| Compound | System | Functional | Remark | Result |
|---|---|---|---|---|
| β-Si3N4(0001) with 6.0 NH2 and 6.0 NH per nm² | C atom (in C5HF6O2, which has no bond to the surface; bonded to O and 2 C; one of 2 alike) of reacted hexafluoroacetylacetone (enol) (split into C5HF6O2 (with no bond to the surface) and H (on N)), coverage 0.67 per nm² | r²SCAN ΔSCF on r²SCAN+rVV10 geometries | not checked against measurements; other products may be lower; less sure, as electrons probably drifted into a level that the hole pulls down | core-level C 1s binding-energy shift (relative to C bonded to O and 2 C in gaseous Hhfac, a mean over 2 such atoms) -3.39 eV; final-state (screening) part of the C 1s shift (relative to C bonded to O and 2 C in gaseous Hhfac, a mean over 2 such atoms) -0.99 eV |
| aqueous Si-N scission with F⁻ as the etching species (SiF3-N(CH3)2 cluster for SiCN) | 3 additional explicit H₂O, etchant at 1 mol L⁻¹, associative reaction path | r²SCAN-D4/SMD//B3LYP-D4 | this method missed its lab check; the change with temperature is unreliable; rough, as its top isn't a saddle; ωB97M-V's Si-N barriers are far below those from measured etch rates | log10 of the per-bond transition state theory rate in s⁻¹ at 80 °C in 1 M etchant 6.1 |
| CO adsorbate on the clean (110) face of rutile-structured GeO2 | adsorbed without dissociation, 0.93/nm² | r²SCAN+rVV10 | depends on the slab's thickness | ΔE_ads (negative means binding) -0.63 eV |
| clean Cu(110) | ordered monolayer of the carboxylic acid C19H38O2 (R-COOH → RCOO* + ½ H2, R = octadecyl), grafting density 4.46 molecules/nm², 2 per simulation cell | rev-vdW-DF2 | this kind of calculation missed its lab check; such tilts were far too large | mean polar angle of the tail axes w.r.t. the surface normal 38 deg |
| hydroxylated (-111) face of monoclinic-phase HfO2 with singly coordinated OH at 2.3 nm⁻² and bridging OH at 2.3 nm⁻² | band of the Hf-O stretch of OH bonded to two Hf (the lower in wavenumber of 2 such; one mode per cell) at the reacting site after the step O-H* + HfBr4 → O-HfBr3* + HBr, lateral cell size 1.3 nm² | DFT-PBEsol | such values missed their lab check in r2SCAN+rVV10; the product may have lower forms; less sure, as it couples to atoms that were held | harmonic frequency 424 cm-1 |
| the reaction AlH(CH3)2* → Al(CH3)2* + H* on Al-terminated Ni2Al3(10-11) | - | optB88-vdW//rev-vdW-DF2 | this method puts whole depositions too far uphill | energy change of the surface reaction, each species adsorbed on its own 0.12 eV |
| substitutional fluorine impurity (F_O) in amorphous In-Ga-Zn-O of composition In:Ga:Zn = 2:3:1 | O site originally coordinated by two Ga at 1.86 and 1.87 Å and one In at 2.30 Å | DD-PBE0 | a learned potential made the glass; not checked against measurements; one site in one model; one of its charges may have a lower form; includes a lasting rearrangement of the glass | transition level ε(+1/-1) measured down from the CBM -0.21 eV |
| Pca2₁ ZrO2 with La on 6.25% and W on 3.12% of the cation sites | stress-free, one Zr29La2WO64 SQS, homogeneous ferroelectric reversal along the tetragonal-mediated path | DFT (LDA) | the same calculation in r2SCAN+rVV10 missed its lab check; real films switch at far lower fields | intrinsic coercive field for forward switching, from the steepest slope of the energy path 7.6 MV/cm; ideal coercive field from the steepest point of the switching energy profile, backward 8.5 MV/cm |